First-principles data

crystal & space group & method & calculated smallest direct gap [eV] & calculated band gap with SOC [eV] \\
\hline
La(SeH)2Cl & P21/m & HSE06 & 3.06 & 3.03 \\